First-principles data

DFT-r2SCAN run on Bi2O2Se [I4/mmm] finished: computed smallest direct gap = 1.662 eV
DFT-PBEsol run on PdNiGe [P4/nmm], (100) surface, 9.0 Å film finished: density of states within about 0.2 eV of the Fermi level = 0.331 states/eV per atom
DFT-PBE run on beta-Si3N4, (0001) surface, 4.4 Å slab (remark: doubtful: it includes the strain energy of another functional's geometry) finished: surface energy = 2.8 J/m² [measured: Si3N4 (phase not stated): mean surface energy 1.8 J/m² (powder, clean, not oxidised)]
DFT-HSE06 run on chalcopyrite ZnGeP2 [I-42d] finished: computed band gap = 2.0 eV [measured: band gap 2.2 eV (chalcopyrite, 0 K, direct)]